HSE06 hybrid DFT gives Cs2Mg(SeO3)2 (R-3m) a theoretical band gap of 6.00 eV.
HSE06 hybrid DFT predicts that Dy2NiAs2 (P63/mmc) (remark: 4f levels left out) has a theoretical band gap of 0.00 eV.
HSE06 hybrid DFT gives SmTe2 (P4/nmm) (remark: 4f levels left out) a theoretical band gap of 0.00 eV.
HSE06 hybrid DFT gives ZnTi5N6 (C2/m) a theoretical band gap of 0.00 eV.
HSE06 hybrid DFT gives AuSn2Bi (R3m) a theoretical band gap of 0.00 eV.
HSE06 hybrid DFT predicts that SrLa2Br8 (C2/m) has a theoretical band gap of 4.33 eV.
r2SCAN meta-GGA predicts that Zr2PdPtCu2Al2 (P-4m2) has a theoretical band gap of 0.00 eV.
HSE06 hybrid DFT predicts that Pb2MnI6 (P-31m) has a theoretical band gap of 3.24 eV.